Computed values

Crystal & Symmetry & System & Method & Work function [eV] \\
\hline
CoPdGe$_2$(0 0 1) & P2$_1$ & 4.9 Å thick & DFT-PBEsol & 4.68 \\